Simulation summary

- monoclinic Cr2Mn (C2/m), +3% biaxial strain in the (010) plane: DFT (r2SCAN) lattice constant a 9.100 Å, lattice parameter b 2.748 Å, c 5.785 Å, volumetric mass density 7.699 g/cc, mean NN distance 2.441 Å, shortest bond length from Cr to its first coordination sphere 2.439 Å
- tetragonal BaVNiP2 (I-4m2), +1% biaxial strain in the (001) plane: DFT (PBEsol) lattice constant a 3.900 Å, c 12.39 Å, volumetric mass density 5.444 g/cc, mean NN distance 2.507 Å, shortest bond length from Ba to its first coordination sphere 3.336 Å, d_max from Ba to its first coordination shell 3.900 Å
- tetragonal Fe8Ag (I4/mmm): DFT (PBEsol) lattice constant a 8.570 Å, c 2.888 Å, volumetric mass density 8.684 g/cc, mean NN distance 2.399 Å
- tetragonal Pb4SnS3Se2 (I4/mmm), at 1 GPa: DFT (r2SCAN) lattice constant a 4.243 Å, c 29.95 Å, volumetric mass density 7.400 g/cc, mean NN distance 2.949 Å
- V8Au (I4/mmm): DFT (r2SCAN) lattice constant a 8.928 Å, c 3.091 Å, volumetric mass density 8.147 g/cc, mean NN distance 2.543 Å, shortest bond length from Au to its first coordination sphere 2.690 Å, d_max from Au to its first coordination shell 3.091 Å
- tetragonal MnFeZrGe2 (I-4m2), +2% biaxial strain in the (110) plane: DFT (PBEsol) lattice constant a 3.757 Å, c 10.75 Å, volumetric mass density 7.606 g/cc, mean NN distance 2.479 Å, shortest bond length from Fe to its first coordination sphere 2.377 Å, d_max from Fe to its first coordination shell 2.701 Å
- orthorhombic Ba3ZrTi2O9 (Pmm2), at 3 GPa: DFT (r2SCAN) lattice constant a 4.056 Å, lattice parameter b 12.04 Å, c 4.117 Å, volumetric mass density 6.134 g/cc, mean NN distance 2.119 Å
- PuCl3 (P63/m): DFT (PBEsol) lattice constant a 7.276 Å, c 4.141 Å, volumetric mass density 6.130 g/cc, mean NN distance 2.829 Å; vs expt.: a = 7.394, c = 4.243 Å (hexagonal), density = 5.7 g/cm³ (298 K, X-ray)